* O1 Sb2 Sr4 in I4mm, -1.2% equibiaxial strain in (001): TM volume per atom 29.8 Å^3/atom
* As4 O7 in P-1: MACE-MPA-0+D3(BJ) (machine-learned potential) volume per atom 13.6 Å^3/atom
* Pb6SnSe7 in I4/mmm: PBEsol volume per atom 28.1 Å^3/atom
* Bi1 In2 O8 P1 in Immm: r2SCAN volume per atom 11.6 Å^3/atom